{"formula": "diamond (C)", "case": "substitutional rhenium (Re_C), charge -1", "xc": "r²SCAN + T-matrix", "remark": "not checked against measurements", "lowest resonant phonon-scattering frequency (sharp or broad, from the scattering phase shifts) [THz]": 5.0}